Calculations on a hydrogen interstitial defect in c-boron nitride (charge -1) with PBEsol (partly with r²SCAN force constants) + T-matrix (remark: not checked against measurements; the defect's scattering is probably a little low; a weak resonance can come from the cell's size) yield a resonant frequency of phonon–defect scattering of 8.2 THz.
Calculations on copper replacing germanium in zincblende Ge0.5Si0.5 (ordered model, charge -1) with r²SCAN + T-matrix (remark: not checked against measurements; rough, as its electronic state depends on the k-points; the real, disordered material conducts heat much less well; sensitive to a small gap between the defect's levels) yield a resonant frequency of phonon–defect scattering of 1.7 THz.
Calculations on sodium replacing silicon in 4H-silicon carbide (4H polytype, quasi-cubic (k) Si site, neutral, 3 unpaired electrons) with HSE06 (partly with r²SCAN force constants) + T-matrix (remark: not checked against measurements; leaves out scattering by the defect's spin or reorientation; the change in the bonds probably reaches beyond the atoms calculated; from a small supercell, whose images affect the defect strongly) yield a resonant frequency of phonon–defect scattering of 5.1 THz.
Calculations on Ti on Mg's site in MgO in Fm-3m (charge +2) with r²SCAN + T-matrix (remark: not checked against measurements; the defect's scattering is probably a little low; a weak resonance can come from the cell's size) yield a resonant frequency of phonon–defect scattering of 6.4 THz.
With HSE06 (partly with r²SCAN force constants) + T-matrix, we obtain for a nitrogen interstitial defect in carbon in Fd-3m (charge -1) (remark: not checked against measurements; from a small supercell, whose images affect the defect strongly) a resonant frequency of phonon–defect scattering of 9.9 THz.
With r²SCAN + T-matrix, we obtain for carbon replacing arsenic in zincblende gallium arsenide (charge -1) (remark: not checked against measurements; the defect's scattering is probably a little low; a weak resonance can come from the cell's size) a resonant frequency of phonon–defect scattering of 3.7 THz.
Calculations on indium replacing boron in cubic boron arsenide (neutral) with PBEsol (partly with r²SCAN force constants) + T-matrix (remark: not checked against measurements; from a small supercell, whose images affect the defect strongly) yield a resonant frequency of phonon–defect scattering of 2.6 THz.
With PBEsol (partly with r²SCAN force constants) + T-matrix, we obtain for a hydrogen interstitial defect in zincblende boron phosphide (charge -1) (remark: not checked against measurements; from a small supercell, whose images affect the defect strongly) a resonant frequency of phonon–defect scattering of 6.3 THz.
With PBEsol (partly with r²SCAN force constants) + T-matrix, we obtain for interstitial Ni in wurtzite AlN in P63mc (neutral) (remark: not checked against measurements) a resonant frequency of phonon–defect scattering of 4.5 THz.
With r²SCAN + T-matrix, we obtain for interstitial Pt in diamond cubic Si in Fd-3m (neutral) (remark: not checked against measurements; rough, as an atom is too loosely held to be harmonic) a resonant frequency of phonon–defect scattering of 0.48 THz.
Calculations on an oxygen interstitial defect in beta-silicon nitride (neutral) with HSE06 (partly with r²SCAN force constants) + T-matrix (remark: not checked against measurements; this method makes the pure crystal's conductivity far too high) yield a resonant frequency of phonon–defect scattering of 5.4 THz.
Calculations on Br on N's site in wurtzite GaN in P63mc (charge +2) with PBEsol (partly with r²SCAN force constants) + T-matrix (remark: not checked against measurements; the defect's scattering is probably a little low; a weak resonance can come from the cell's size) yield a resonant frequency of phonon–defect scattering of 2.7 THz.
With HSE06 (partly with r²SCAN force constants) + T-matrix, we obtain for silver replacing aluminum in alpha-alumina in R-3c (charge -2, Ag relaxed off the site) (remark: not checked against measurements; the defect's scattering is probably a little low; a weak resonance can come from the cell's size) a resonant frequency of phonon–defect scattering of 2.6 THz.
Calculations on Pb on Ge's site in diamond-cubic Ge in Fd-3m (neutral) with PBEsol (partly with r²SCAN force constants) + T-matrix (remark: not checked against measurements; the host's gap nearly or wholly closes in this functional) yield a resonant frequency of phonon–defect scattering of 1.4 THz.
With PBEsol (partly with r²SCAN force constants) + T-matrix, we obtain for magnesium replacing zinc in wurtzite zinc oxide (neutral) (remark: not checked against measurements) a resonant frequency of phonon–defect scattering of 5.2 THz.
Calculations on an iron interstitial defect in indium gallium zinc oxide in R3m (ordered model, charge +3, 5 unpaired electrons) with r²SCAN + T-matrix (remark: not checked against measurements; the defect's scattering is probably a little low; a weak resonance can come from the cell's size; leaves out scattering by the defect's spin or reorientation; the real, disordered material conducts heat much less well) yield a resonant frequency of phonon–defect scattering of 1.9 THz.